Simulation summary

Formula, Symmetry, Method, Imaginary dielectric function ε_2 (interband only) at 0.5 eV, Imaginary dielectric function ε_2 (interband only) at 0.75 eV, Imaginary dielectric function ε_2 (interband only) at 1 eV, Imaginary dielectric function ε_2 (interband only) at 1.25 eV, Imaginary dielectric function ε_2 (interband only) at 1.5 eV, Imaginary dielectric function ε_2 (interband only) at 2 eV
Cu3FeS4, P-43m, r2SCAN meta-GGA, 30, 8.0, 5.9, 3.4, 1.6, 8.8
cubic IrNi8S8, Fm-3m, r2SCAN meta-GGA, 78, 28, 14, 11, 17, 22